Calculations on LiTi$_2$ (P6$_3$/mmc) with LDA yield a magnetic moment per atom of 0.00 Bohr magnetons per atom.
With LDA, we obtain for Ga$_2$Ti (P6/mmm) a magnetic moment per atom of 0.00 Bohr magnetons per atom.
Calculations on AlNiAgTi (P4mm) with PBEsol (remark: doubtful) yield a magnetic moment per atom of 0.10 Bohr magnetons per atom.
Calculations on VC2 (P6/mmm) (on the lattice of VB2) with WC yield a magnetic moment per atom of 0.00 Bohr magnetons per atom.
Calculations on Co$_2$P (Fm$\bar{3}$m) (on the lattice of Ir2P) with PBE yield a magnetic moment per atom of 0.00 Bohr magnetons per atom.
Calculations on AlCo (Pm$\bar{3}$m) (on the lattice of RuAl) with r²SCAN yield a magnetic moment per atom of 0.18 Bohr magnetons per atom.
Calculations on TiNaSe$_2$ (R$\bar{3}$m) with PBE yield a magnetic moment per atom of 0.25 Bohr magnetons per atom.
With PBE, we obtain for FeSe$_2$ (Pnnm) (on the lattice of FeTe2) a magnetic moment per atom of 0.66 Bohr magnetons per atom.
Calculations on Co$_2$CdGe (Fm$\bar{3}$m) with LDA yield a magnetic moment per atom of 0.00 Bohr magnetons per atom.
Calculations on HfNiGe (F-43m) (on the lattice of TiNiGe) with PBEsol yield a magnetic moment per atom of 0.00 Bohr magnetons per atom.
Calculations on TiCl$_2$ (Fm$\bar{3}$m) with WC yield a magnetic moment per atom of 0.67 Bohr magnetons per atom.
Calculations on AgCNi$_3$ (Pm$\bar{3}$m) with PBEsol yield a magnetic moment per atom of 0.10 Bohr magnetons per atom.
With PBEsol, we obtain for VZr (Pm$\bar{3}$m) a magnetic moment per atom of 0.97 Bohr magnetons per atom.